{"formula": "Sn atom at the [1-210]-axis symmetric tilt grain boundary on the (20-21) plane of hcp Ru", "case": "ground-state solute position, one solute per 0.72 nm² of boundary", "xc": "DFT (r2SCAN)", "shortest Sn-Ru distance from the solute [Å]": 2.74, "Bader charge of the Sn solute [e]": 0.60, "Voronoi volume of the Sn solute [Å³]": 15.7}